Simulation summary

Within r2SCAN, TaNiB (space group Cmcm) is found to have a shortest B–B bond length of 1.79 Å, a shortest Ni–B bond length of 2.23 Å and a shortest Ta–B bond length of 2.39 Å.

Within r2SCAN, Ti₂MnCo₃ (space group P6₃/mmc) is found to have a shortest Co–Co bond length of 2.34 Å, a shortest Mn–Co bond length of 2.38 Å and a shortest Ti–Co bond length of 2.69 Å.